reaction Hf(NH2)(Cp)* → Hf(Cp)* + NH2* on Hf/N-terminated HfN(100) / rev-vdW-DF2 / Hf–N distance in the transition state, breaking bond: 3.29 angstrom / rigid-slab imaginary frequency at the first-order saddle point, given as a positive number: 166 cm⁻¹ / net Bader charge on the adsorbate in the activated complex: -0.48 e / E_ZPE(TS) − E_ZPE(IS): -0.02 eV